Computed values

Q: What does r2SCAN give for Hf2MgN in Cmcm, No. 63?
A: The bulk modulus is 117 GPa.

Task: estimate the r2SCAN+D4 result for Li2O3Te in C2/c, No. 15.
Answer: bulk modulus 25 GPa

Task: estimate the r2SCAN+rVV10 result for Er6MnBi2 in P-62m.
Answer: bulk modulus 61 GPa

Q: What does r2SCAN give for CaNi4B in P6/mmm?
A: The bulk modulus is 151 GPa.

Q: What does r2SCAN+rVV10 give for Br6Li2Zr in P-31m, No. 162?
A: The bulk modulus is 17 GPa.

Q: What does r2SCAN give for Ba8PtO2 in C2/m?
A: The bulk modulus is 10 GPa.

Q: What does r2SCAN give for inverse Heusler CoFe2Ga?
A: The bulk modulus is 173 GPa.

Task: estimate the r2SCAN result for SmCuP2 in I4/mmm.
Answer: bulk modulus 109 GPa